Relaxed structures from a DFT study of a free-standing (-111) film of 8 cation layers cut from monoclinic (P21/c) ZrO2; with 4 H2O taken up on each face per 44 Å² cell

They can include metastable forms, forms that only their symmetry keeps from distorting, and reference structures, such as a clean host or a free molecule. Many lattices were held, and may come from another functional. Learned potentials proposed many of the starting structures, and made any amorphous part.

A film (16 H, 72 O and 32 Zr atoms), relaxed in r2SCAN+rVV10:
120
Lattice="6.7597 0 0 3.2553 6.5656 0 0 0 44.4" pbc="T T F"
H 7.866 5.411 6.999
O 8.53 5.696 7.633
H 3.389 4.827 7.912
H 4.954 0.785 8.243
H 4.484 3.721 8.294
O 4.135 4.605 8.502
H 8.33 5.182 8.486
H 1.421 1.052 8.582
H 3.676 1.553 8.747
O 4.68 1.617 8.69
O 2.071 1.552 9.087
H 1.668 3.358 9.435
O 8.407 4.285 9.765
O 0.118 0.167 10.447
O 5.583 3.635 10.402
Zr 3.658 4.585 10.789
O 3.959 0.023 10.951
Zr 5.378 1.621 10.976
Zr 2.034 0.986 11.147
O 3.4 2.563 11.063
Zr 7.05 4.602 11.469
O 7.359 2.385 11.795
O 5.121 5.548 12.003
O 9.029 4.811 12.306
O 5.177 1.819 13.006
O 2.339 1.18 13.396
O 6.862 4.329 13.584
Zr 7.12 2.09 13.912
O 0.17 0.07 14.171
Zr 5.363 5.744 14.206
Zr 8.861 5.06 14.337
O 4.053 4.143 14.366
Zr 3.858 2.118 14.589
O 7.352 6.467 14.948
O 1.871 3.053 15.119
O 5.801 2.3 15.489
O 5.175 6.073 16.214
O 9.116 5.31 16.573
O 3.624 1.885 16.744
Zr 7.131 6.231 17.096
O 6.929 4.197 17.256
Zr 2.122 3.298 17.352
Zr 5.611 2.629 17.506
O 7.569 1.723 17.603
Zr 3.859 6.254 17.786
O 4.109 4.036 18.108
O 5.38 0.618 18.3
O 5.822 6.386 18.685
O 1.922 3.689 19.36
O 5.868 2.895 19.739
O 3.631 6.028 19.933
Zr 3.884 3.812 20.26
O 3.676 1.775 20.403
Zr 5.633 0.881 20.529
Zr 2.365 0.208 20.687
O 7.584 5.875 20.813
Zr 7.375 3.836 20.949
O 0.861 1.622 21.276
O 5.39 4.758 21.47
O 2.578 3.946 21.851
O 5.43 1.295 22.53
O 2.618 0.482 22.91
O 7.146 3.615 23.104
Zr 7.393 1.402 23.432
O 3.679 5.927 23.556
Zr 5.642 5.031 23.695
Zr 2.374 4.361 23.852
O 4.335 3.464 23.99
Zr 4.124 1.425 24.118
O 7.629 5.777 24.443
O 2.141 2.345 24.64
O 6.089 1.531 25.021
O 5.435 5.45 25.694
O 2.624 4.636 26.076
O 3.896 1.204 26.272
Zr 7.401 5.557 26.596
O 7.19 3.517 26.731
Zr 2.392 2.619 26.862
Zr 5.882 1.948 27.021
O 1.084 1.054 27.153
Zr 4.127 5.582 27.284
O 4.379 3.366 27.612
O 8.905 6.501 27.809
O 6.092 5.692 28.179
O 2.191 3.018 28.867
O 6.132 2.223 29.247
O 3.901 5.355 29.437
Zr 4.152 3.148 29.763
O 3.943 1.109 29.914
Zr 5.896 0.207 30.047
Zr 5.89 6.098 30.178
O 7.847 5.202 30.296
Zr 7.638 3.164 30.452
O 1.128 0.942 30.771
O 5.66 4.088 30.981
O 2.846 3.317 31.356
O 5.703 0.607 32.063
O 6.135 6.376 32.381
O 7.388 2.885 32.58
Zr 0.947 0.711 32.913
Zr 5.968 4.343 33.193
O 4.002 5.244 33.163
Zr 2.623 3.672 33.347
Zr 4.372 0.726 33.63
O 4.646 2.772 33.556
O 7.891 5.105 33.774
O 2.41 1.687 34.036
O 6.365 0.739 34.637
H 6.571 1.42 35.296
O 5.812 4.611 35.336
H 2.725 5.241 35.54
H 4.905 4.443 35.637
O 2.949 4.297 35.65
O 3.735 0.284 35.827
H 6.516 5.951 35.751
H 3.007 0.924 35.876
H 6.783 3.635 36.079
H 2.176 3.879 36.107
O 7.47 2.998 36.473
H 7.238 2.909 37.401
